Formula, Symmetry, Functional, Remark, Directional harmonic mean hole mass ⟨1/m_h*⟩⁻¹ [m_e]
ordered PbHf0.5Zr0.5O3, P4/mmm, r2SCAN, doubtful, 0.506